{"formula": "ordered Mg₀.₇₅Zn₀.₂₅O", "sg": "Pm3̄m", "xc": "DFT (r2SCAN)", "m_h* along the heaviest direction [mₑ]": 0.92, "hole density-of-states effective mass [mₑ]": 6.54, "separation ΔE between the top valence band and the next lower band at the hole band edge [eV]": 1.85, "smallest energy separation to the next band among states near the valence band maximum [eV]": 0.00}
{"formula": "zincblende BeTe", "xc": "DFT (r2SCAN)", "m_h* along the heaviest direction [mₑ]": 0.41, "hole density-of-states effective mass [mₑ]": 1.39, "separation ΔE between the top valence band and the next lower band at the hole band edge [eV]": 0.00, "smallest energy separation to the next band among states near the valence band maximum [eV]": 0.00}